First-principles data

Hf2PtNiGe2 (R3m), constrained to the Ti2PtNiGe2 lattice / GGA-PBEsol / elastic Debye temperature θD 348.6 K
VGe2 (Pnma) / GGA-PBEsol / elastic Debye temperature θD 480.7 K
Rb2TlBr3 (Immm), on the lattice of K2TlBr3 / GGA-PBEsol / elastic Debye temperature θD 130.2 K
Ba2TiOS3 (Immm), constrained to the Ba2HfOS3 lattice / r²SCAN / elastic Debye temperature θD 312.9 K
Pt3Ag5 (Cmmm) / PET-MAD-S 1.6 (machine-learned potential) / elastic Debye temperature θD 213.6 K
TlRhSe2 (R-3m), on the lattice of KRhSe2 / GGA-PBEsol / elastic Debye temperature θD 185.0 K
V5ZnC2 (Immm) / GGA-PBEsol / elastic Debye temperature θD 588.5 K
Rh4NiPtAl6 (C2/m) / GGA-PBEsol / elastic Debye temperature θD 452.1 K
Nb2CoZn (P4/mmm) / HSE06 / elastic Debye temperature θD 347.0 K
BaBiSbO6 (P312), constrained to the BaBiAsO6 lattice / r²SCAN / elastic Debye temperature θD 316.5 K
CsCl-type uranium arsenide / rVV10 / elastic Debye temperature θD 185.9 K
MgScS2 (R-3m) / HSE06 / elastic Debye temperature θD 548.9 K
Sr2SnO2S2 (C2/m) / r²SCAN / elastic Debye temperature θD 323.9 K
Mg2SSe (P3m1) / GGA-PBEsol / elastic Debye temperature θD 281.0 K
CdZr3Se (Cmcm) / r²SCAN / elastic Debye temperature θD 282.1 K
LiAlS2 (lithium aluminum disulfide) (I-42d) / GGA-PBEsol / elastic Debye temperature θD 390.0 K
ordered Cd0.25Hg0.5Zn0.25S (P3m1) / AM05 / elastic Debye temperature θD 194.5 K
LaAuZn (Pnma) / PET-OMAD-S (machine-learned potential) (remark: doubtful: it relaxed to a cell whose proportions differ from the given one's by over 8%) / elastic Debye temperature θD 152.0 K
Si5Ge6C (Pm) / PET-OMAD-S (machine-learned potential) / elastic Debye temperature θD 422.6 K
LaCsSeTe (R3m) / AM05 / elastic Debye temperature θD 178.2 K
ordered Mg0.2Hg0.4Zn0.4Se (R3m) / r²SCAN / elastic Debye temperature θD 196.3 K
RbRhS2 (R3m) / r²SCAN / elastic Debye temperature θD 330.9 K
Mg6Te5Se (C2/m) / GGA-PBEsol / elastic Debye temperature θD 301.9 K
Nb3Rh (Cmcm) / GGA-PBEsol / elastic Debye temperature θD 369.3 K